{"compound": "Fe3RuAl12", "space_group": "Amm2", "method": "HSE06", "mean distance from Ru to its 9 nearest neighbours [Å]": 2.506}